Calculated properties

D019 GaFe3 in P63/mmc, -1.6% biaxial strain parallel to (10-10) by r²SCAN -> net magnetization 1.88 Bohr magnetons per atom
Pd3CoAg2 intermetallic in P4/mmm by r²SCAN -> net magnetization 0.46 Bohr magnetons per atom
FeNi2Ge (iron nickel germanide) in Fm-3m by LDA -> net magnetization 0.71 Bohr magnetons per atom
NdOF (neodymium oxyfluoride) in P4/nmm by PBEsol -> net magnetization 1.00 Bohr magnetons per atom
FeRh4Ge3 in P4/mmm by PBEsol -> net magnetization 0.46 Bohr magnetons per atom
OsAlO4 (osmium aluminum oxide) in P21/c by PBEsol -> net magnetization 0.10 Bohr magnetons per atom
Fe7Pd intermetallic in Im-3m by WC -> net magnetization 2.32 Bohr magnetons per atom
Fe2Co intermetallic in P-3m1, -3% biaxial strain parallel to (0001) by PBEsol -> net magnetization 2.24 Bohr magnetons per atom
AgMnAlTe3 (silver manganese aluminum telluride) in Cm by HSE06 (remark: not the ground state) -> net magnetization 0.83 Bohr magnetons per atom
In2Ni2Te (indium nickel telluride) in P-6m2 by LDA+U+SOC -> net magnetization 0.04 Bohr magnetons per atom
MnSnS4 in P2/m by rev-vdW-DF2+SOC -> net magnetization 0.49 Bohr magnetons per atom
V3PtS3Se5 in P3m1 by r²SCAN+rVV10 -> net magnetization 0.26 Bohr magnetons per atom